DFT results

N DB with three Ga back bonds near the SiO₂/GaN interfaces on the polar faces, 0.9 Å into the GaN from interface 2, the N face, (000-1), of GaN against SiO2, total charge 0, reaction: N• + H2 → N-H + H
functional: r2SCAN+rVV10
remark: one path at one site in one model; a higher saddle may be missing; not checked against measurements
forward activation energy: 1.11 eV
barrier height for the reverse reaction: 1.49 eV

vacant O site near the boundary between non-crystalline HfO₂ and non-crystalline InGaZn₄O₇, 5.5 Å into the amorphous HfO2 from interface 2, total charge +2, reaction: H in the O vacancy + H on a nearby anion → the vacancy + H2
functional: HSE06
remark: one path at one site in one model; the H2 is bound to the site; more than one step, with one saddle converged; the reactants have a lower arrangement; not checked against measurements
forward activation energy: 1.78 eV

regular O atom near the a-HfO₂/a-InGaZnO₄ interface, 2.0 Å into the amorphous InGaZnO4 from interface 2, total charge +1, reaction: O-H → H on another O, sought towards the channel's middle
functional: r2SCAN
remark: one path at one site in one model; may include a change elsewhere in the stack; more than one step, with one saddle converged; not checked against measurements
forward activation energy: 0.92 eV
barrier height for the reverse reaction: 1.36 eV

regular Al-O bond near the a-Al₂O₃/a-In₃GaZn₂O₈ interface, 0.0 Å into the amorphous Al2O3 from interface 1, total charge 0, reaction: among the atoms of Al-O + H2, a step that breaks In-O, In-O, Zn-O, O-Al, O-Al, Al-O and H-H and forms Ga-H, Ga-O, In-H, Zn-O, Zn-O, O-Al, O-H and Al-O
functional: HSE06
remark: one path at one site in one model; a more direct path may be much lower; may include a change elsewhere in the stack; more than one step, with one saddle converged; not checked against measurements
forward activation energy: 2.45 eV
barrier height for the reverse reaction: 2.09 eV

near-interface Si dangling-bond defect backed by one Si and two O in SiO₂ on Si(001) (model 2), 0.9 Å into the amorphous SiO2 from interface 1, total charge 0, reaction: Si-H + HF → Si-F + H2
functional: r2SCAN
remark: one path at one site in one model; the reactants have a lower arrangement; not checked against measurements
forward activation energy: 1.14 eV
reaction energy ΔEr (EFS − EIS): -1.46 eV

an N dangling bond (backed by two Si and one Ga) near the interface of Si3N4 on the polar faces of GaN, 1.1 Å into the amorphous Si3N4 from interface 1, the Ga face, (0001), of GaN against Si3N4, total charge 0, reaction: N-H + H′2 → N-H′ + HH′
functional: r2SCAN+rVV10
remark: one path at one site in one model; not checked against measurements
forward activation energy: 2.96 eV
barrier height for the reverse reaction: 2.96 eV
reaction energy ΔEr (EFS − EIS): 0.00 eV

Si dangling bond back-bonded to three Si atoms near the interface of a Si(001)/SiO₂/HfO₂ stack, 0.6 Å into the Si from interface 4, the lower (001) face of Si against SiO2, total charge 0, reaction: Si• + H2 → Si-H + H
functional: LC-ωPBE
remark: one path at one site in one model; the released atom ends up bonded, not free; an end point may not be fully relaxed; more than one step, with one saddle converged; the same calculation in HSE06 missed its lab check
forward activation energy: 1.06 eV

Si3≡C• dangling bond near the SiO₂/4H-SiC polar-face interfaces, model 3, 0.8 Å into the 4H-SiC from interface 2, the C face, (000-1), of 4H-SiC against SiO2, total charge 0, reaction: C• + H2 → C-H + H
functional: r2SCAN
remark: one path at one site in one model; the same calculation in HSE06 missed its lab check
forward activation energy: 0.07 eV
barrier height for the reverse reaction: 0.18 eV
reaction energy ΔEr (EFS − EIS): -0.11 eV

a regular O atom near the interface of amorphous SiO2 on amorphous InGaZnO4 (model 2), 3.0 Å into the amorphous SiO2 from interface 2, total charge +1, reaction: O-H → H on another O, sought towards the channel's middle
functional: HSE06
remark: one path at one site in one model; not checked against measurements
forward activation energy: 0.19 eV
barrier height for the reverse reaction: 0.14 eV
reaction energy ΔEr (EFS − EIS): 0.05 eV

three-coordinated Ge defect (2 × Ge, 1 × O neighbors) near the interface of Ge(001) with GeO₂, 0.9 Å into the Ge from interface 1, total charge +1, reaction: Ge-H + H in a bond of the channel → bare Ge + H2
functional: HSE06
remark: one path at one site in one model; more than one step, with one saddle converged; not checked against measurements
forward activation energy: 1.25 eV
barrier height for the reverse reaction: 1.20 eV

Si3≡Si• dangling bond near the Al₂O₃/Si(001) interface, 0.9 Å into the Si from interface 1, the upper (001) face of Si against Al2O3, total charge 0, reaction: Si• + H2 → Si-H + H
functional: HSE06
remark: one path at one site in one model; the bonds that change differ from those named; the released atom ends up bonded, not free; this method missed its lab check
forward activation energy: 0.94 eV
barrier height for the reverse reaction: 1.46 eV
reaction energy ΔEr (EFS − EIS): -0.51 eV

regular O atom near the a-HfO₂/a-InGa₃Zn₂O₈ interface, 2.6 Å into the amorphous InGa3Zn2O8 from interface 2, total charge +1, reaction: O-H → H on another O, sought towards the channel's middle
functional: HISS
remark: one path at one site in one model; not checked against measurements
forward activation energy: 0.60 eV
barrier height for the reverse reaction: 0.19 eV
reaction energy ΔEr (EFS − EIS): 0.41 eV

near-interface V_O, SiO₂ on the polar faces of Al₀.₂₅Ga₀.₇₅N, 1.0 Å into the amorphous SiO2 from interface 1, the metal face, (0001), of Al0.25Ga0.75N against SiO2, total charge 0, reaction: the O vacancy + H2 → 2 H on its cations
functional: r2SCAN+rVV10
remark: one path at one site in one model; the reactants have a lower arrangement; not checked against measurements
forward activation energy: 0.41 eV
reaction energy ΔEr (EFS − EIS): -0.90 eV

Si dangling bond back-bonded to two N and one O near the Si₂N₂O/Si(001) interface, 3.5 Å into the amorphous Si2N2O from interface 1, total charge +1, reaction: among the atoms of Si-H + H on an anion, a step that breaks O-H and forms H-H
functional: r2SCAN
remark: one path at one site in one model; a more direct path may be much lower; the H2 is bound to the site; a doubtful saddle; no saddle lies above both ends; not checked against measurements
forward activation energy: 0.61 eV

a Si dangling bond (backed by two Ge and one Si) near the interface of HfO2/SiO2 on Si0.75Ge0.25(001) strained to Si, 0.6 Å into the Si0.75Ge0.25 from interface 4, the lower (001) face of Si0.75Ge0.25 against SiO2, total charge 0, reaction: Si• + HCl → Si-Cl + H
functional: RPBE
remark: one path at one site in one model; a route with other bond changes is lower; the released atom ends up bonded, not free; not checked against measurements
forward activation energy: 0.31 eV
barrier height for the reverse reaction: 0.71 eV

nitrogen vacancy near the interface of (0001)-oriented GaN with Al₂O₃, 4.1 Å into the GaN from interface 1, the Ga face, (0001), of GaN against Al2O3, total charge +1, reaction: the N vacancy + H2 → 2 H on its cations
functional: HISS
remark: one path at one site in one model; the H2 is bound to the site; not checked against measurements
forward activation energy: 0.11 eV
barrier height for the reverse reaction: 2.19 eV
reaction energy ΔEr (EFS − EIS): -2.07 eV

(001) silicon with a Si₄O₅N₂ overlayer, Si dangling bond (backed by three Si, a model of the Pb1 centre) near the interface, 1.0 Å into the Si from interface 2, total charge 0, reaction: among the atoms of Si-F + H2O, a step that breaks Si-F and Si-O and forms Si-O and Si-F
functional: HSE06
remark: one path at one site in one model; a more direct path may be much lower; not checked against measurements
forward activation energy: 2.42 eV
barrier height for the reverse reaction: 1.57 eV

SiO₂/Si₀.₇₅Ge₀.₂₅(001) strained to Si, Si dangling bond (backed by two Si and one Ge, a centre of the Pb family) near the interface, 0.9 Å into the Si0.75Ge0.25 from interface 1, total charge 0, reaction: Si-H + HCl → Si-Cl + H2
functional: HISS
remark: one path at one site in one model; not checked against measurements
forward activation energy: 1.08 eV
barrier height for the reverse reaction: 1.86 eV
reaction energy ΔEr (EFS − EIS): -0.77 eV

As dangling bond (backed by two Ga and one As) near the interface of Al2O3 on As-terminated GaAs(001), 1.2 Å into the GaAs from interface 1, the upper As-terminated (001) face of GaAs against Al2O3, total charge +1, reaction: As-H + H in a bond of the channel → bare As + H2
functional: HSE06
remark: one path at one site in one model; a route with other bond changes is lower; the bonds that change differ from those named; an end point may not be fully relaxed; not checked against measurements
forward activation energy: 2.15 eV
barrier height for the reverse reaction: 0.66 eV

regular Ga-O bond near the a-Al₂O₃/a-InGaZnO₄ interface, 2.3 Å into the amorphous InGaZnO4 from interface 1, total charge 0, reaction: among the atoms of Ga-O + HF, a step that breaks Ga-O and O-H and forms O-H
functional: r2SCAN+rVV10
remark: one path at one site in one model; a more direct path may be much lower; not checked against measurements
forward activation energy: 0.46 eV
barrier height for the reverse reaction: 0.60 eV

an O vacancy near the interface of amorphous Al2O3 on bixbyite In2O3(001), 4.8 Å into the bixbyite In2O3 from interface 2, total charge 0, reaction: the O vacancy + H2 → 2 H on its cations
functional: r2SCAN
remark: one path at one site in one model; not checked against measurements
forward activation energy: 0.63 eV
barrier height for the reverse reaction: 1.40 eV
reaction energy ΔEr (EFS − EIS): -0.77 eV

Si dangling bond back-bonded to three O atoms near the interface of SiO₂ on Si₀.₅Ge₀.₅(001) strained to Si, 3.6 Å into the amorphous SiO2 from interface 2, total charge 0, reaction: Si• + HCl → Si-Cl + H
functional: HISS
remark: one path at one site in one model; an end point may not be fully relaxed; not checked against measurements
forward activation energy: 0.52 eV
barrier height for the reverse reaction: 0.99 eV
reaction energy ΔEr (EFS − EIS): -0.47 eV

regular Hf-O bond near the a-HfO₂/a-SiO₂ interface, 2.1 Å into the amorphous HfO2 from interface 1, total charge 0, reaction: Hf-O + HF → Hf-F + H-O
functional: HISS
remark: one path at one site in one model; not checked against measurements
forward activation energy: 1.15 eV

silicon dangling bond backed by one germanium, one oxygen and one silicon atom near the interface of HfO₂/SiO₂ on Si₀.₅Ge₀.₅(001) strained to the silicon lattice, 0.7 Å into the Si0.5Ge0.5 from interface 1, the upper (001) face of Si0.5Ge0.5 against SiO2, total charge 0, reaction: Si• + H2 → Si-H + H
functional: RPBE
remark: one path at one site in one model; the released atom ends up bonded, not free; the same calculation in HSE06 missed its lab check
forward activation energy: 0.82 eV